Calculated properties

## tetragonal Heusler Rh2FeSn
r2SCAN+D3 results
spin moment per Rh atom: 0.43 Bohr magnetons
spin moment per Fe atom: 3.37 Bohr magnetons

## HfRh (space group Pm-3m)
LDA results
spin moment per Rh atom: 0.00 Bohr magnetons

## CsCl-type YRh
MS2 results
spin moment per Rh atom: 0.00 Bohr magnetons

## Heusler Rh2MnGe (space group Fm-3m)
vdW-DF2 results
spin moment per Rh atom: 0.00 Bohr magnetons
spin moment per Mn atom: 3.63 Bohr magnetons

## L21 Rh2MnSn
revPBE results
spin moment per Rh atom: 0.00 Bohr magnetons
spin moment per Mn atom: 3.82 Bohr magnetons